Q: What does r2SCAN give for a CaNi₇O₁₂(110) slab in Im3̄?
A: The r²SCAN adsorption energy of H is -2.14 eV.

Q: What does r2SCAN give for L-antimony(III) oxyfluoride?
A: The D_calc is 4.85 g cm⁻³, the energy relative to the most stable decomposition products is 25 meV/atom and the E_coh is 3.97 eV atom⁻¹.

Task: estimate the DD-RSH-CAM with spin-orbit coupling result for Hg₃BeTe₄ in P4̄3m.
Answer: theoretical E_gap 0.81 eV

Task: estimate the RPBE result for the (110) surface of FeGe2 in I4/mcm.
Answer: ΔE_H (RPBE) -0.147 eV

Q: What does r2SCAN give for Hf2TiSi2 in P4/mbm?
A: The formation energy per atom is -0.84 eV atom⁻¹.

Task: estimate the r2SCAN result for the (11-20) surface of Sr2PdSn6 in P-3m1.
Answer: surface energy σ 0.50 J m⁻²

Task: estimate the DD-r2SCANH with spin-orbit coupling result for I-copper(I) tetrathiomolybdate.
Answer: DD-r²SCANH direct–fundamental gap difference Eg,dir − Eg 0.36 eV

Q: What does r2SCAN give for Nb₃Mo₅ in Im3̄m?
A: The V/N is 16.4 Å3/atom.

Task: estimate the HSE06+D3 result for ZnWN2 in P63/mmc.
Answer: V/N 9.5 Å3/atom

Task: estimate the r2SCAN result for CdSc₂O₄ in Pnma.
Answer: net magnetization 0.00 Bohr magnetons per atom

Task: estimate the r2SCAN+rVV10 result for a Ho₃CBi(310) slab in Pm3̄m.
Answer: surface energy σ 1.22 J m⁻²

Task: estimate the r2SCAN result for Pd₄AuB in C2/c.
Answer: shear modulus μ 47 GPa and tensile modulus 130 GPa

Q: What does r2SCAN give for an ErPt₂Si₂(102) slab in I4/mmm?
A: The vacuum work function is 4.12 eV.

Q: What does the study of adsorption in HSE06 (starting from r2SCAN's structures) give for a Pt₃In₂(0001) slab in P6₃/mmc?
A: The E_ads(H) from HSE06 is -0.69 eV, the CO adsorption energy (HSE06) is -1.123 eV and the HSE06 adsorption energy of H relative to that of CO is 0.44 eV.

Task: estimate the r2SCAN result for the (13-1) surface of La7YSc8O24 in Cm.
Answer: surface energy σ 1.39 J m⁻²

Q: What does r2SCAN give for VCr in Pm3̄m (NM calculation)?
A: The D_calc is 7.04 g cm⁻³, the E_coh is 4.03 eV atom⁻¹ and the electronic DOS g(EF) is 0.935 per eV per atom.

Task: estimate the r2SCAN+rVV10 result for MnGa₃(NO₂)₄(NO₃)₁₆ in P1.
Answer: D_calc 2.45 g cm⁻³, energy relative to the most stable decomposition products 8 meV/atom and E_coh 3.81 eV atom⁻¹

Task: estimate the r2SCAN result for H at an interstitial site in Ti₂NbGe₂ in P4/mbm.
Answer: binding energy of an extra hydrogen atom to the host lattice 0.69 eV, partial atomic volume of a single added H atom 1.6 Å³ and change in total cell magnetisation on addition of one hydrogen atom 0.00 μ_B

Task: estimate the r2SCAN result for MnNi3Ga in C2/c.
Answer: elongation of the Wulff polyhedron 1.073, particle flatness (Wulff model) 1.01, mean surface energy of the equilibrium morphology 1.92 J m⁻², ΔEf (5 nm particle) -0.101 eV atom⁻¹ and Wulff shape sphericity Ψ 0.94

Task: estimate the r2SCAN result for Ag24S8BrF7 in R3.
Answer: formation energy per atom -0.50 eV atom⁻¹

Q: What does r2SCAN give for Cs₂AgNbS₄ in Fddd?
A: The net magnetization is 0.00 Bohr magnetons per atom.

Q: What does r2SCAN+rVV10 give for PrIrBr in P-3m1?
A: The V/N is 28.3 Å3/atom.

Task: estimate the RPBE result for NiAs-type PtSb (remark: +0.71 eV on another face).
Answer: E_ads of OH (RPBE) 0.50 eV

Task: estimate the r2SCAN+rVV10 result for CdZr(AsO₄)₂ in I4̄m2.
Answer: electron effective mass for density of states calculations 0.43 m₀, valence-band DOS effective mass 3.21 m₀, minimum energy separation to the next conduction band for states near the CBM 0.99 eV, smallest principal value of the conduction-band effective mass tensor 0.40 m₀, electron effective mass in the heaviest direction 0.47 m₀ and energy separation between the CBM and the opposite-spin conduction band edge 0.00 eV